Simulation summary

TiZr2TaSe8 (No. 12), bromine on the selenium site (Br(Se)) (site 1 of 4), 1 in 16 by HSE06+D3(BJ) -> density of states within about 0.4 eV of the Fermi level 0.170 states/eV per atom